Calculations on one impact of a neutral 50 eV Ar atom on amorphous SiO2 with 4.1 Si-CH3 per nm² (incident along the normal, on a line that passes 0.98 Å from H 1.2 Å above the top and 1.54 Å from H 1.4 Å above the top, slab at 0 K) with r²SCAN molecular dynamics (remark: not checked against measurements; the total energy wasn't well conserved; the slab is thin for this impact; one trajectory, not a mean; a learned potential made the glass) yield a kinetic energy of the transmitted Ar of 3.04 eV and a share of its energy that the transmitted Ar keeps of 6.1 %.